compound & symmetry & case & theory & result & experiment \\
\hline
zinc-blende cadmium(II) selenide & F-43m & - & HSE06@PBE & calculated min. direct gap 1.237 eV & band gap 1.71 eV (zinc blende) \\
(010)-oriented GeSn$_2$N$_4$ surface & P2$_1$/m & 6.6 Å film & PBEsol & E$_{surf}$ 1.64 J/m^2 & - \\